With DFT-r2SCAN, we obtain for an O atom (bonded to 1 In and 2 Ga; 2.99 Å from the defect) at an O vacancy with one H 2.9 Å away (charge -1; as H on metal; the missing O was bonded to 4 Ga; the metals nearest to the vacant site are Ga at 1.4 Å, Ga at 1.5 Å, Ga at 2.4 Å, Ga at 3.5 Å and Ga at 3.8 Å) in amorphous In-Ga mixed oxide with a molar In-to-Ga ratio of 1:5 (remark: such values missed their lab check; a learned potential made the glass; metals trap two of the electrons, and in HSE06 such forms are almost never as stable as charge +1) a quadrupole coupling C_Q of ¹⁷O of 6.10 MHz and a field-gradient asymmetry η of 0.44.

With LAK on r2SCAN geometries, we obtain for an O atom (bonded to 4 Ga; to 3 Ga without the defect; 2.82 Å from the defect) at interstitial H (charge -1; as H on metal; nearest metals Ga at 1.6 Å, Zn at 2.0 Å, Ga at 3.1 Å, Zn at 3.1 Å and Zn at 3.2 Å) in amorphous Ga-Zn oxide (Ga:Zn = 5:1) (remark: such values missed their lab check; a learned potential made the glass; usually not the lowest form at this charge; includes a lasting rearrangement of the glass) a quadrupole coupling C_Q of ¹⁷O of 2.20 MHz.

Calculations on an O atom (bonded to 4 In; 2.85 Å from the defect) at an O vacancy (charge +2; the missing O was bonded to 3 In; nearest metals In at 1.9 Å, In at 2.1 Å, In at 3.0 Å, In at 3.6 Å and In at 3.7 Å) in amorphous In-Zn mixed oxide with a molar In-to-Zn ratio of 5:1 with LAK on r2SCAN geometries (remark: such values missed their lab check; a learned potential made the glass; includes a lasting rearrangement of the glass) yield a quadrupole coupling C_Q of ¹⁷O of 2.97 MHz.

With HSE06 on r2SCAN geometries, we obtain for an O atom (bonded to 1 In and 3 Ga; 3.38 Å from the defect) at an O vacancy (charge +2; the missing O was bonded to 2 In and 2 Ga; nearest metals In at 2.0 Å, Ga at 2.3 Å, Ga at 2.4 Å, In at 2.5 Å and In at 3.5 Å) in amorphous In-Ga mixed oxide with a molar In-to-Ga ratio of 1:2 (remark: such values missed their lab check; a learned potential made the glass) a quadrupole coupling C_Q of ¹⁷O of 1.62 MHz.

Calculations on an O atom (bonded to 3 Ga; 2.77 Å from the defect) at an O vacancy holding one H (charge -1; as H on metal; the missing O was bonded to 1 In, 1 Ga and 1 Zn; nearest metals Ga at 1.7 Å, In at 2.0 Å, Zn at 2.2 Å, Ga at 3.2 Å and Ga at 3.7 Å) in amorphous mixed oxide of indium, gallium and zinc in the atomic proportions 1:4:1 with HSE06 on r2SCAN geometries (remark: such values missed their lab check; a learned potential made the glass; metals trap two of the electrons, and in HSE06 such forms are almost never as stable as charge +1) yield a quadrupole coupling C_Q of ¹⁷O of 5.85 MHz.

Calculations on an O atom (bonded to 2 In and 1 Ga; 3.88 Å from the defect) at interstitial H (charge +1; as a hydroxyl; nearest metals In at 2.5 Å, In at 2.5 Å, In at 2.6 Å, In at 2.9 Å and Ga at 3.0 Å) in amorphous In-Ga mixed oxide with a molar In-to-Ga ratio of 2:1 with LAK on r2SCAN geometries (remark: such values missed their lab check; a learned potential made the glass) yield a quadrupole coupling C_Q of ¹⁷O of 5.15 MHz.

With DFT-r2SCAN, we obtain for an O atom (bonded to 4 In; 2.96 Å from the defect) at an O vacancy holding one H (charge +1; as H on metal; the missing O was bonded to 1 In and 2 Ga; nearest metals Ga at 1.8 Å, In at 1.9 Å, Ga at 2.8 Å, Ga at 3.3 Å and Ga at 3.4 Å) in amorphous mixed oxide of indium, gallium and zinc in the atomic proportions 2:3:1 (remark: such values missed their lab check; a learned potential made the glass) a quadrupole coupling C_Q of ¹⁷O of 1.73 MHz and a field-gradient asymmetry η of 0.28.

With HSE06 on r2SCAN geometries, we obtain for an O atom (bonded to 2 In and 1 Ga; 3.30 Å from the defect) at interstitial H (charge -1; as H on metal; nearest metals Ga at 1.6 Å, Ga at 2.9 Å, In at 3.0 Å, Zn at 3.5 Å and Ga at 3.5 Å) in amorphous mixed oxide of indium, gallium and zinc in the atomic proportions 3:2:1 (remark: such values missed their lab check; a learned potential made the glass; usually not the lowest form at this charge) a quadrupole coupling C_Q of ¹⁷O of 6.24 MHz.

With DFT-r2SCAN, we obtain for an O atom (bonded to 2 Ga and 2 Zn at 1.85 to 2.15 Å) in amorphous Ga-Zn oxide (Ga:Zn = 2:1) (defect-free, quenched sample 3) (remark: such values missed their lab check; a learned potential made the glass) a quadrupole coupling C_Q of ¹⁷O of -2.53 MHz and a field-gradient asymmetry η of 0.57.

Calculations on an O atom (bonded to 3 In and 1 Zn; to 2 In and 2 Zn without the defect; 3.05 Å from the defect) at an O vacancy holding one H (charge -1; as H on metal; the missing O was bonded to 4 Zn; nearest metals Zn at 1.6 Å, Zn at 1.6 Å, Zn at 1.8 Å, Zn at 2.1 Å and Zn at 3.3 Å) in amorphous In-Zn mixed oxide with a molar In-to-Zn ratio of 1:2 with DFT-r2SCAN (remark: such values missed their lab check; a learned potential made the glass; it may ionize in a larger cell; metals trap two of the electrons, and in HSE06 such forms are almost never as stable as charge +1; the sign means little, as η is near 1) yield a quadrupole coupling C_Q of ¹⁷O of -1.09 MHz and a field-gradient asymmetry η of 0.95.